Within PBE, rock-salt hafnium mononitride is found to have a density of states within about 0.2 eV of the Fermi level of 0.299 states/eV per atom and a mean Fermi velocity of 11.00 10⁵ m/s.
The (0 0 1) face of orthorhombic chromium monoboride (space group Cmcm) (10.1 Å film) was studied in PBEsol (remark: doubtful), where its mean distance to the nearest neighbour equals 1.935 Å, its distance between the film's outermost nuclei equals 8.687 Å and its shortest distance between two atoms equals 1.739 Å.
Neutral Va_Nb (6-fold site) in trigonal N6 Nb2 Ta3 V1 (space group P3) (36-atom cell) was studied in r2SCAN, where its density of states within about 0.4 eV of the Fermi level equals 0.240 states/eV per atom.
Within PBEsol, the (10-10) face of wurtzite indium(III) nitride (6.1 Å film) is found to have an ionization potential of 5.24 eV.